{"compound": "Ba2LaUO6", "space_group": "I4/m", "method": "hybrid DFT (HSE06)", "computed least direct gap [eV]": 3.93}
{"compound": "orthorhombic SnCrCuTe4", "space_group": "Imma", "method": "r2SCAN+rVV10", "remark": "metallic, and in good metals electrons carry most of the heat", "bulk over shear modulus": 2.52, "longitudinal sound speed [km/s]": 3.72, "transverse sound speed [km/s]": 1.90, "mean sound speed [km/s]": 2.12, "Debye temperature [K]": 210, "minimum lattice thermal conductivity [W/(m K)]": 0.46}
{"compound": "monoclinic Mo2Nb6Ta", "space_group": "C2/m", "method": "DFT (r2SCAN)", "bulk modulus [GPa]": 195}
{"compound": "BaAuPuS3", "space_group": "Cmcm", "method": "DFT (r2SCAN)", "mean Bader charge (Ba) [e]": 1.50, "mean Bader charge (Au) [e]": -0.07, "mean Bader charge (Pu) [e]": 1.79, "mean Bader charge (S) [e]": -1.07}
{"compound": "rhombohedral Bi2BeFr4", "space_group": "R-3m", "method": "r2SCAN+rVV10", "nearest neighbours (Be–Bi) [Å]": 2.34, "nearest neighbours (Fr–Be) [Å]": 3.91, "nearest neighbours (Fr–Bi) [Å]": 3.91}
{"compound": "C7H6FNO4", "space_group": "C2/c", "method": "r2SCAN+rVV10", "electrons per atom (filled shells, N 2p)": 3.6, "band centre from the valence band top (filled shells, N 2p) [eV]": -6.17, "electrons per atom (filled shells, F 2p)": 5.7, "band centre from the valence band top (filled shells, F 2p) [eV]": -2.11}
{"compound": "UB2C", "space_group": "R-3m", "method": "DFT (r2SCAN)", "permittivity at 633 nm (ε1)": 2.5, "permittivity at 633 nm (ε2)": 16}
{"compound": "RbGaPaCl6", "space_group": "P-31c", "method": "r2SCAN+rVV10", "other spins edge below the valence band top [eV]": 2.02, "other spins edge above the conduction band bottom [eV]": 0.30}
{"compound": "tetragonal PtNi2Ge", "space_group": "I4/mcm", "method": "DFT (r2SCAN)", "plasma frequency [eV]": 1.90, "rms Fermi velocity [×10⁵ m/s]": 2.25, "resistivity times mean free path [×10⁻¹⁶ Ω m²]": 32.2, "lowest plasma frequency [eV]": 1.82, "highest plasma frequency [eV]": 1.94, "resistivity times mean free path along best axis [×10⁻¹⁶ Ω m²]": 32.0}
{"compound": "tetragonal RuCrTaTi", "space_group": "P4mm", "method": "DFT (r2SCAN)", "plasma frequency [eV]": 4.83, "rms Fermi velocity [×10⁵ m/s]": 5.27, "resistivity times mean free path [×10⁻¹⁶ Ω m²]": 11.8, "lowest plasma frequency [eV]": 4.27, "highest plasma frequency [eV]": 5.09, "resistivity times mean free path along best axis [×10⁻¹⁶ Ω m²]": 10.8}
{"compound": "monoclinic Bi3TlLi2S6", "space_group": "C2/m", "method": "r2SCAN shifted to the HSE06 gap", "refractive index at long wavelengths": 3.21, "electronic permittivity": 10.3, "refractive index at 589 nm": 3.79, "birefringence at long wavelengths": 0.283, "birefringence at 589 nm": 0.485, "onset of direct absorption at 1 per μm [eV]": 1.54}
{"compound": "tetragonal Sn4Ga5In", "space_group": "P4/mmm", "method": "DFT (r2SCAN)", "mean Bader basin volume (In) [Å³]": 24.0, "mean Bader basin volume (Ga) [Å³]": 20.4, "mean Bader basin volume (Sn) [Å³]": 25.2}